Computed values

With r²SCAN+rVV10 with HSE06 band edges, we obtain for hcp Lu(10-11)/monoclinic GaTe(20-1) (remark: this method failed a lab check: a barrier's change between two metals on one substrate) a φBn of 1.16 eV and a φBp of 0.49 eV. Experimentally, Sn on InP has a Schottky barrier for electrons of 0.35 eV (single crystal, (110) face, n-type, clean UHV-cleaved surface, I-V). Calculations on Sn on InP(110) with r²SCAN with HSE06 band edges (remark: this method failed a lab check: a barrier's change between two contacts on one III–V crystal; this method failed a lab check: a barrier's change between two nitrides or other such compounds on Si or Ge) yield a φBn of 0.32 eV and a φBp of 1.01 eV. With r²SCAN with HSE06 band edges, we obtain for TiGe2/ZnTe(110) (remark: this method failed a lab check: a barrier's change between two contacts on one III–V crystal; this method failed a lab check: a barrier's change between two nitrides or other such compounds on Si or Ge) a φBn of 1.03 eV and a φBp of 0.93 eV. With r²SCAN+rVV10 with HSE06 band edges, we obtain for tetragonal NbPd3(112)/rhombohedral La4Ti3O12(0001) (remark: this method failed a lab check: a barrier's change between two metals on one substrate) a φBn of 0.44 eV and a φBp of 4.06 eV. Calculations on Gd3Si5/Ge(100) with r²SCAN with HSE06 band edges (remark: 4f levels left out) yield a φBn of 0.19 eV and a φBp of 0.46 eV. Calculations on AuZn on 3C-SiC(110) with r²SCAN with HSE06 band edges (remark: this method failed its lab check) yield a φBn of 0.81 eV and a φBp of 1.41 eV. Calculations on tetragonal ZrS(001)/tetragonal HfO2(001) with r²SCAN+rVV10 with HSE06 band edges (remark: this method failed a lab check: a barrier's change between two metals on one substrate) yield a φBn of 1.16 eV and a φBp of 5.14 eV. Calculations on C49-TiSi2 on Si(001), with segregated Y with r²SCAN with HSE06 band edges (remark: this method failed its lab check) yield a φBn of 0.49 eV and a φBp of 0.63 eV.